Computed values

According to r2SCAN on HSE06 geometries, the Li_{Zn}-N_{O} associate in wurtzite ZnO (P63mc, no. 186) (-1 charge state, S = 1/2, near-C3v symmetry) has a combined contribution of all lithium atoms to the net spin magnetisation of 0.04 electrons, a combined contribution of all nitrogen atoms to the net spin magnetisation of 0.82 electrons, a combined contribution of all oxygen atoms to the net spin magnetisation of 0.09 electrons and a combined contribution of all zinc atoms to the net spin magnetisation of 0.05 electrons.